Calculated properties

1. hexagonal HfB₂, Ir at the Hf position, 1 in every 8 substituted: DFT-HSE06 (remark: doubtful: it includes the strain energy of another functional's geometry) energy of substitution 5.36 eV
2. TiAl₃Cu₁₂ (Fmm2, #42): EAM (force field) (remark: doubtful: it relaxed to a cell whose proportions differ from the given one's by over 8%) Hill shear modulus 27.35 GPa, Young's modulus (Voigt–Reuss–Hill average) 75.02 GPa, maximum zone-centre phonon frequency ω_max of the modelled cell 293.7 1/cm, formation energy referenced to the Pmmn phases of TiCu₃ and AlCu₃ -2.137 meV/atom, VRH Poisson's ratio 0.372, longitudinal wave velocity of the polycrystalline aggregate 4.394 km/s
3. LaPd₃In₂ (P6₃/mmc, #194), neutral interstitial La, 36-atom simulation cell: MS-B86bl near-Fermi-level density of states (DOS, window half-width ≈ 0.4 eV) 0.497 states/eV per atom
4. Ca₈Bi₅S (I-4, #82), In at the Bi position (site 1 of 2), 1 in every 10 substituted: vdW-DF3-opt2 near-Fermi-level density of states (DOS, window half-width ≈ 0.4 eV) 0.293 states/eV per atom
5. FeCuAl (P4/nmm, #129): DFT-r2SCAN near-Fermi-level density of states (DOS, window half-width ≈ 0.2 eV) 0.419 states/eV per atom, DOS spin polarization near EF -28.70 %, maximum local spin moment 2.532 μB
6. Ba₇BiSb₂O₂ (I4/mmm, #139), neutral H in an interstitial position, 24-atom cell, chemical potentials of the pure elements: DFT-PBEsol formation energy -0.40 eV
7. La₃In₂Ga₂ (C2/m, #12): DFT-PBEsol bulk modulus 55 GPa
8. Ta2W2SSe7 (P3m1), neutral Ta vacancy (site 1 of 2), 48-atom cell, from the pure elements: SevenNet-0 (machine-learned potential) (remark: doubtful: it includes the strain energy of another functional's geometry) formation energy 2.50 eV